Computed values

When a Sc interstitial in Sc2Se2S (C2/m, no. 12) is calculated with r2SCAN with HSE06 band edges (remark: further charges may be stable), the number of unpaired electrons (q = +3) is 0.00 and the number of unpaired electrons (q = +2) is 1.